DFT results

* hexagonal NbSi$_2$ (P6$_2$22, #180), V dissolved, chemical potentials bounded by the elemental phases or spontaneous vacancy formation, competing compounds not considered: DFT (r2SCAN) (remark: not checked against measurements) activation energy for interstitial diffusion at equilibrium under Nb-rich conditions, referenced to the most stable site 3.89 eV, activation energy for interstitial diffusion at equilibrium under Si-rich conditions, referenced to the most stable site 5.50 eV
* cubic Ni$_3$Si (Pm$\bar{3}$m, #221), Nb dissolved, chemical potentials bounded by the elemental phases or spontaneous vacancy formation, competing compounds not considered: optB86b-vdW on r²SCAN geometries (remark: not checked against measurements; a lower, disordered structure isn't counted; this route is in doubt) activation energy for interstitial diffusion at equilibrium under Ni-rich conditions, referenced to the most stable site 6.51 eV, activation energy for interstitial diffusion at equilibrium under Si-rich conditions, referenced to the most stable site 5.09 eV
* orthorhombic TiSi (Pnma, #62), Zn dissolved, chemical potentials bounded by the elemental phases or spontaneous vacancy formation, competing compounds not considered: RPBE on r²SCAN geometries (remark: not checked against measurements) activation energy for interstitial diffusion at equilibrium under Ti-rich conditions, referenced to the most stable site 5.99 eV, activation energy for interstitial diffusion at equilibrium under Si-rich conditions, referenced to the most stable site 4.51 eV
* NbN (P-6m2), dissolved Ti, rich limits set by the pure elements or spontaneous vacancies, ignoring other compounds: DFT (r2SCAN) (remark: not checked against measurements; this route is in doubt) activation energy for interstitial diffusion at equilibrium under Nb-rich conditions, referenced to the most stable site 11.73 eV, activation energy for interstitial diffusion at equilibrium under N-rich conditions, referenced to the most stable site 14.39 eV
* orthorhombic ZrSi$_2$ (Cmcm, #63), W dissolved, chemical potentials bounded by the elemental phases or spontaneous vacancy formation, competing compounds not considered: PBEsol on r²SCAN geometries (remark: not checked against measurements) activation energy for interstitial diffusion at equilibrium under Zr-rich conditions, referenced to the most stable site 3.82 eV, activation energy for interstitial diffusion at equilibrium under Si-rich conditions, referenced to the most stable site 4.79 eV
* orthorhombic MoN (Pnma, #62), Re dissolved, chemical potentials bounded by the elemental phases or spontaneous vacancy formation, competing compounds not considered: DFT (r2SCAN) (remark: not checked against measurements; the perfect host can distort, which makes this less sure; this route is in doubt) activation energy for interstitial diffusion at equilibrium under Mo-rich conditions, referenced to the most stable site 10.50 eV, activation energy for interstitial diffusion at equilibrium under N-rich conditions, referenced to the most stable site 11.53 eV
* hexagonal VN (P$\bar{6}$m2, #187), Ta dissolved, chemical potentials bounded by the elemental phases or spontaneous vacancy formation, competing compounds not considered: DFT (r2SCAN) (remark: not checked against measurements; this route is in doubt) activation energy for interstitial diffusion at equilibrium under V-rich conditions, referenced to the most stable site 12.69 eV, activation energy for interstitial diffusion at equilibrium under N-rich conditions, referenced to the most stable site 15.40 eV
* Nb2N (P-31m), dissolved Ta, rich limits set by the pure elements or spontaneous vacancies, ignoring other compounds: PBEsol on r²SCAN geometries (remark: not checked against measurements; a lower, disordered structure isn't counted; this route is in doubt) activation energy for interstitial diffusion at equilibrium under Nb-rich conditions, referenced to the most stable site 8.59 eV, activation energy for interstitial diffusion at equilibrium under N-rich conditions, referenced to the most stable site 10.20 eV